compound	case	theory	result
the reactant complex of the gas-phase silylation CuI + SiH2Cl2 → Cu(SiHCl2) + HI	singlet	ωB97X-D3(BJ)	ΔS with respect to the free reactants at 298 K and 1 bar -135.5 J/(mol K); r_Cu–Cl (extra reactant–reactant bond) 2.24 Å; order of the additional copper-chlorine bond between the two reacting species from Mayer analysis 0.48; sum of Hirshfeld charges on the atoms of the first reactant -0.15 e
encounter complex in the gas-phase protolytic reaction of InCl3 with CH3CH2OH yielding In(CH3CH2O)Cl2 and HCl	multiplicity = 1	ωB97X-D3(BJ)	ΔS with respect to the free reactants at 298 K and 1 bar -149.6 J/(mol K); sum of Hirshfeld charges on the atoms of the first reactant -0.25 e
the product complex of the gas-phase ligand exchange WOF4 + Al(N(CH3)2)3 → WO(N(CH3)2)F3 + Al(N(CH3)2)2F	singlet	ωB97X-D3(BJ)	ΔS with respect to the free reactants at 298 K and 1 bar -204.7 J/(mol K); r_W–N (extra reactant–reactant bond) 2.14 Å; order of the additional tungsten-nitrogen bond between the two reacting species from Mayer analysis 0.70; sum of Hirshfeld charges on the atoms of the first reactant -0.34 e
the product complex of the gas-phase protolysis Ni(CH2CHCH2)Cp + CH3CH2OH → Ni(CH3CH2O)Cp + CH3CHCH2	singlet	ωB97X-D3(BJ)	ΔS with respect to the free reactants at 298 K and 1 bar -171.5 J/(mol K); sum of Hirshfeld charges on the atoms of the first reactant 0.25 e
reactant-side complex of gas-phase oxygen transfer CoCl2 + N2O → CoOCl2 + N2	quartet state	ωB97X-D3(BJ)	ΔS with respect to the free reactants at 298 K and 1 bar -110.6 J/(mol K); sum of Hirshfeld charges on the atoms of the first reactant -0.15 e; total spin population on the atoms of the first reactant 2.96
post-reactive complex for RhCl(PF3)2 + Al(C2H5)3 → Rh(C2H5)(PF3)2 + Al(C2H5)2Cl (ligand exchange, gas phase)	multiplicity = 1	ωB97X-D3(BJ)	ΔS with respect to the free reactants at 298 K and 1 bar -207.7 J/(mol K); r_Rh–Al (extra reactant–reactant bond) 2.34 Å; order of the additional rhodium-aluminum bond between the two reacting species from Mayer analysis 0.67; r_Rh–C (extra reactant–reactant bond) 2.28 Å; order of the additional rhodium-carbon bond between the two reacting species from Mayer analysis 0.49; sum of Hirshfeld charges on the atoms of the first reactant -0.03 e
post-reactive complex for SnCl2 + BBr3 → SnBrCl + BBr2Cl (ligand exchange, gas phase)	multiplicity = 1	ωB97X-D3(BJ)	ΔS with respect to the free reactants at 298 K and 1 bar -170.0 J/(mol K); r_Sn–Br (extra reactant–reactant bond) 2.74 Å; order of the additional tin-bromine bond between the two reacting species from Mayer analysis 0.53; sum of Hirshfeld charges on the atoms of the first reactant 0.06 e
encounter complex in the gas-phase protolytic reaction of RuF5 with CH3OH yielding Ru(CH3O)F4 and HF	quartet state	ωB97X-D3(BJ)	ΔS with respect to the free reactants at 298 K and 1 bar -159.4 J/(mol K); sum of Hirshfeld charges on the atoms of the first reactant -0.28 e; total spin population on the atoms of the first reactant 2.98
product complex of the gas-phase ligand exchange SiH2(CH3)(N(CH3)2) + Al(CH3)3 → SiH(CH3)2(N(CH3)2) + AlH(CH3)2	multiplicity = 1	ωB97X-D3(BJ)	ΔS with respect to the free reactants at 298 K and 1 bar -207.1 J/(mol K); r_N–Al (extra reactant–reactant bond) 2.06 Å; order of the additional nitrogen-aluminum bond between the two reacting species from Mayer analysis 0.45; sum of Hirshfeld charges on the atoms of the first reactant 0.16 e
post-reactive complex for HfHCl3 + SiH4 → HfH2Cl2 + SiH3Cl (ligand exchange, gas phase)	multiplicity = 1	ωB97X-D3(BJ)	ΔS with respect to the free reactants at 298 K and 1 bar -127.2 J/(mol K); sum of Hirshfeld charges on the atoms of the first reactant -0.02 e
the product complex of the gas-phase protolysis Ti(N(CH3)2)2Cl2 + CH3OH → Ti(N(CH3)2)(CH3O)Cl2 + HN(CH3)2	singlet	ωB97X-D3(BJ)	ΔS with respect to the free reactants at 298 K and 1 bar -181.5 J/(mol K); sum of Hirshfeld charges on the atoms of the first reactant -0.01 e
the reactant complex of the gas-phase protolysis TaH2Cp2Cl + HCl → TaHCp2Cl2 + H2	singlet	ωB97X-D3(BJ)	ΔS with respect to the free reactants at 298 K and 1 bar -124.4 J/(mol K); sum of Hirshfeld charges on the atoms of the first reactant 0.09 e